DFT results

[r2SCAN] NiCo2Si6 [Immm]: density of states within about 0.2 eV of the Fermi energy = 0.228 states/eV per atom
[vdW-DF2] MnP-type NiSi [Pnma], (110) surface, 7.0 Å film: density of states within about 0.2 eV of the Fermi energy = 0.392 states/eV per atom
[PBEsol] CoRuTaTi(110) surface [P4mm], 4.3 Å film: density of states within about 0.2 eV of the Fermi energy = 0.695 states/eV per atom, maximum atom-resolved spin moment = 0.000 μB
[LDA] ferrous chloride (FeCl2) [R-3m], two-dimensional (2D) nanosheet, 3 layers: density of states within about 0.2 eV of the Fermi energy = 0.934 states/eV per atom, degree of spin polarisation around EF = -100 %, maximum atom-resolved spin moment = 3.375 μB
[r2SCAN] Ta2PdS6 [C2/m], sheet, 1 layer: density of states within about 0.2 eV of the Fermi energy = 0.109 states/eV per atom
[PBE] bcc indium(001) surface, 7.6 Å film: density of states within about 0.2 eV of the Fermi energy = 0.410 states/eV per atom
[r2SCAN] Al2CuAg(11-20) surface [R3m], 4.3 Å film: density of states within about 0.2 eV of the Fermi energy = 0.371 states/eV per atom
[LDA (VWN)] La2TeI2 [R-3m], two-dimensional (2D) nanosheet, 2 layers: density of states within about 0.2 eV of the Fermi energy = 0.514 states/eV per atom
[r2SCAN+SOC] ordered WGe0.5Si1.5(010) surface [Cmmm], 7.9 Å film: density of states within about 0.2 eV of the Fermi energy = 0.470 states/eV per atom
[PBEsol] L12 Co3Ta(111) surface [Pm-3m], 10.4 Å film: density of states within about 0.2 eV of the Fermi energy = 1.406 states/eV per atom
[PBE] Sn2HgAu9(100) surface [C2], 8.8 Å film: density of states within about 0.2 eV of the Fermi energy = 0.313 states/eV per atom
[WC] FeB-type titanium monosilicide(100) surface [Pnma], 6.5 Å film (remark: doubtful): density of states within about 0.2 eV of the Fermi energy = 0.530 states/eV per atom
[PBEsol] NbGa3 [I4/mmm], (100) surface, 5.7 Å film: density of states within about 0.2 eV of the Fermi energy = 0.721 states/eV per atom
[rev-vdW-DF2] MoPt2-type Pt2V: density of states within about 0.2 eV of the Fermi energy = 0.699 states/eV per atom, Fermi velocity averaged over the Fermi surface = 4.592 10⁵ m/s
[optB86b-vdW] ZnCuAgPt(110) surface [Pmm2], 8.9 Å film: density of states within about 0.2 eV of the Fermi energy = 0.366 states/eV per atom
[PBE] L10 CuNi(110) surface, 7.0 Å film (remark: doubtful): density of states within about 0.2 eV of the Fermi energy = 1.295 states/eV per atom
[revPBE] CsCl-type RuHf(110) surface, 13.6 Å film: density of states within about 0.2 eV of the Fermi energy = 0.529 states/eV per atom
[PBE] B1 zirconium nitride(001) surface, 9.1 Å film: density of states within about 0.2 eV of the Fermi energy = 0.443 states/eV per atom
[LDA] Heusler SnMnNi2(110) surface [Fm-3m], 4.3 Å film: density of states within about 0.2 eV of the Fermi energy = 0.790 states/eV per atom, degree of spin polarisation around EF = -16.97 %, maximum atom-resolved spin moment = 3.897 μB
[r2SCAN] Nb2TaTiC4 [P4mm]: density of states within about 0.2 eV of the Fermi energy = 0.331 states/eV per atom
[LDA] Si3C(11-20) surface [R3m], 8.2 Å film: density of states within about 0.2 eV of the Fermi energy = 0.290 states/eV per atom
[r2SCAN] Ta [Im-3m], (111) surface, 13.3 Å film: density of states within about 0.2 eV of the Fermi energy = 1.248 states/eV per atom
[PBEsol] ordered Zr0.5Ti0.5Si2(010) surface [Amm2], 7.2 Å film: density of states within about 0.2 eV of the Fermi energy = 0.679 states/eV per atom
[optB88-vdW] Co2Fe, (001)-oriented film, about 8 Å thick ({0001} on the underlying hexagonal axes), with Mn for the outermost Fe: density of states within about 0.2 eV of the Fermi energy = 1.156 states/eV per atom, degree of spin polarisation around EF = -34.73 %, maximum atom-resolved spin moment = 3.269 μB